DFT results

Task: estimate the GW (G₀W₀@r²SCAN) result for SrYCuSe<sub>3</sub> (Cmcm).
Answer: QP renormalization factor Z<sub>VBM</sub> 0.74 and QP renormalization factor Z<sub>CBM</sub> 0.79

Task: estimate the DFT (r2SCAN) result for Co<sub>3</sub>InSn<sub>5</sub> (P6/mmm).
Answer: CIELAB lightness L* 85, CIELAB a* 0.00, b* (CIELAB color) 4 and chroma in the CIE L*a*b* colour space 4

Task: estimate the DFT (r2SCAN) result for Sr5Au6 (Cmmm).
Answer: NN Au–Au separation 2.73 Å and Sr–Au nearest-neighbor distance 3.17 Å

Task: estimate the DFT (r2SCAN) result for the 119Sn Mössbauer spectrum of Er6Ni2Sn (Immm).
Answer: ⟨δ⟩ relative to CaSnO<sub>3</sub> or SnO<sub>2</sub> 1.78 mm/s

Task: estimate the DFT (r2SCAN) result for CmHPo (P-6m2).
Answer: V<sub>zz</sub>(H) -0.33 ×10²¹ V/m², η<sub>Q</sub>(H) 0.01, size of the H NMR quadrupolar coupling C<sub>Q</sub> 0.023 MHz, maximum hydrogen nuclear quadrupole resonance (NQR) frequency 0.017 MHz, V<sub>zz</sub>(Po) 18.3 ×10²¹ V/m² and η<sub>Q</sub>(Po) 0.05

Q: What does DFT (r2SCAN) give for Ca<sub>3</sub>Al<sub>4</sub>Si<sub>2</sub> (P-62m)?
A: The resistivity–mean free path product along the worst axis is 24.4 ×10⁻¹⁶ Ω m².

Task: estimate the DFT (r2SCAN) result for Ti<sub>4</sub>PdBi (C2/m).
Answer: Ti 3d PDOS per atom integrated over occupied states 2.9, DOS-weighted average of E − E<sub>F</sub> over occupied Ti 3d states -1.44 eV, Pd 4d PDOS per atom integrated over occupied states 9.2, DOS-weighted average of E − E<sub>F</sub> over occupied Pd 4d states -3.78 eV, Bi 6s PDOS per atom integrated over occupied states 1.7 and DOS-weighted average of E − E<sub>F</sub> over occupied Bi 6s states -11.97 eV

Task: estimate the DFT (r2SCAN) result for Ti5NbSn2 (I4/mmm).
Answer: heat of formation -0.27 eV atom⁻¹

Q: What does r²SCAN+rVV10 give for SrLaTeSe (R3m)?
A: The size of the La NMR quadrupolar coupling C<sub>Q</sub> is 0.281 MHz, the maximum lanthanum nuclear quadrupole resonance (NQR) frequency is 0.060 MHz, the V<sub>zz</sub>(Te) is 2.83 ×10²¹ V/m², the η<sub>Q</sub>(Te) is 0.00, the V<sub>zz</sub>(Se) is -1.08 ×10²¹ V/m² and the η<sub>Q</sub>(Se) is 0.00.

Q: What does r²SCAN+rVV10 give for C<sub>10</sub>H<sub>28</sub>Cl<sub>4</sub>P<sub>4</sub>Si (P-1)?
A: The bulk elastic modulus is 11 GPa.

Q: What does DFT (r2SCAN) give for ScZrSb (I4/mmm)?
A: The resistivity–mean free path product along the worst axis is 27.5 ×10⁻¹⁶ Ω m².

Q: What does DFT (r2SCAN) give for La<sub>2</sub>AgGa<sub>7</sub> (P4mm)?
A: The N_5d(E<sub>F</sub>) of La in states/(eV·La atom) is 0.34, the N_4f(E<sub>F</sub>) of La in states/(eV·La atom) is 0.10, the N_4d(E<sub>F</sub>) of Ag in states/(eV·Ag atom) is 0.059, the N_4s(E<sub>F</sub>) of Ga in states/(eV·Ga atom) is 0.046 and the N_4p(E<sub>F</sub>) of Ga in states/(eV·Ga atom) is 0.17.